Formula	Case	Functional	Remark	log10 of the net rate per site in s⁻¹ at 150 °C, ignoring competing reactions	log10 of the net rate per site in s⁻¹ at 250 °C, ignoring competing reactions	log10 of the net rate per site in s⁻¹ at 350 °C, ignoring competing reactions
amorphous SiO2 surface with an OH density of 4.1 nm⁻²	reaction O-H* + Ru(EtCp)2 → O-Ru(EtCp)* + EtCpH (Ru(EtCp)2 = bis(ethylcyclopentadienyl)ruthenium) at a full inhibitor layer of butyl(dimethylamino)dimethylsilane (bound by SiMe2(nBu)(NMe2) + H* → SiC6H15* + C2H7N; 2.1 per nm²), less one molecule per cell,, cell footprint 1.45 nm², gas pressure set to 10 Pa	transition-state theory on ωB97M-V//r²SCAN+rVV10	not checked against measurements; an unconfirmed saddle; one patch of a glass that a learned potential made; the separated products may be too high; the slab has a lower form; with estimated vibrations	-20.9	-16.6	-13.7
clean (110) facet of W	reaction Ru(EtCp)2 → Ru(EtCp)* + EtCp* (Ru(EtCp)2 = bis(ethylcyclopentadienyl)ruthenium) at a full inhibitor layer of ethanol (bound by EtOH → C2H5O* + ½ H2; 6.7 per nm²), cell footprint 1.48 nm², gas pressure set to 10 Pa	transition-state theory on r²SCAN+rVV10	not checked against measurements; from a constrained structure, not a true saddle; the final products' energy is unknown; the inhibitors move aside, over an unknown barrier; with estimated vibrations	-80.0	-65.1	-54.9